DFT results

crystal; space group; theory; a [angstrom]; lattice constant c [angstrom]
tetragonal ordered Sn0.25Si0.25Ge0.5; P-4m2; DFT-PBE; 4.162; 5.935